DFT results

| crystal | space group | theory | result |
|---|---|---|---|
| Rb2KI2 (rubidium potassium iodide) | P4/nmm, no. 129 | rev-vdW-DF2 | energy of exfoliation 17.5 meV/Å²; depth of the highest occupied state below the vacuum level in an isolated layer 2.52 eV; net magnetic moment per unit area of a freestanding monolayer 0 μB per nm²; calculated ΔEg (free-standing 1L − bulk) 0.00 eV; work function difference ΔΦ between the two faces of a free-standing layer 0.00 eV |
| orthorhombic stannous sulfide | Pnma, no. 62 | r2SCAN+rVV10 | energy of exfoliation 31.4 meV/Å²; depth of the highest occupied state below the vacuum level in an isolated layer 4.95 eV; net magnetic moment per unit area of a freestanding monolayer 0 μB per nm²; calculated minimum vertical gap of the isolated monolayer minus its band gap 0.07 eV; calculated ΔEg (free-standing 1L − bulk) 0.89 eV |
| Bi2Sb2TeSe5 | P-1, no. 2 | r2SCAN+rVV10 | energy of exfoliation 16.4 meV/Å² |
| Nb2Se5 (niobium selenide) | C2/m, no. 12 | r2SCAN+rVV10 | energy of exfoliation 23.4 meV/Å² |